Ru2CoCuAl8 (P4/mmm)
functional: PBE
remark: doubtful: the cell and its end members may not have kept one structure
energy of mixing ΔE_mix (reference states: RuCuAl4 and RuCoAl4, both in space group I422): -6.615 meV/atom